HSE06 ΔSCF on r2SCAN geometries predicts that an O atom (neighbours Ga at 1.83 Å (which has 4 O), Ga at 1.85 Å (4 O), Zn at 2.06 Å (4 O)) in low-density a-InGaZnO4 (ρ = 5.53 g/cm³) (defect-free, melt-quenched sample 8) (remark: not checked against measurements; a learned potential made the glass) has a ΔBE(O 1s) relative to the O mean in the defect-free film of 0.20 eV.